Computed values

Fe<sub>5</sub>O<sub>8</sub> [C2/m], (100) surface plane, 14.3 Å film by r2SCAN => average nearest-neighbor distance ⟨d<sub>NN</sub>⟩ 1.879 Å, geometric slab thickness excluding atomic radii 12.77 Å, smallest interatomic separation 1.789 Å
double perovskite La<sub>2</sub>LiNbO<sub>6</sub>, (010) surface plane, 11.5 Å film by HSE06 => average nearest-neighbor distance ⟨d<sub>NN</sub>⟩ 2.026 Å, geometric slab thickness excluding atomic radii 10.76 Å, smallest interatomic separation 1.842 Å
AgAl<sub>2</sub>Ti [P4mm], (110) surface plane, 6.3 Å film by r2SCAN => average nearest-neighbor distance ⟨d<sub>NN</sub>⟩ 2.707 Å, geometric slab thickness excluding atomic radii 4.494 Å, smallest interatomic separation 2.680 Å
Ru5Ni3 [P3m1], (11-20) surface, 6.6 Å film by PBEsol => average nearest-neighbor distance ⟨d<sub>NN</sub>⟩ 2.444 Å, geometric slab thickness excluding atomic radii 5.250 Å, smallest interatomic separation 2.340 Å